Task: estimate the PBEsol result for polar orthorhombic (Pca21) Hf0.5Zr0.5O2 with Y on 12.5% of the cation sites and compensating vacancies on 3.12% of the O sites ((111) epitaxial film, 0% biaxial strain, alloy modeled by one Hf14Zr14Y4O62 SQS) (remark: not checked against measurements).
Answer: unit-cell dimension a 5.238 angstrom, unit-cell parameter b 5.080 angstrom and lattice parameter c 5.126 angstrom

Q: What does HSE06 give for polar orthorhombic (Pca21) ZrO2 with Sr on 3.12% of the cation sites and Mo on 3.12% of the cation sites (stress-free, one quasi-random Zr30SrMoO64 cell) (remark: not checked against measurements)?
A: The unit-cell dimension a is 5.319 angstrom, the unit-cell parameter b is 5.074 angstrom and the lattice parameter c is 5.106 angstrom.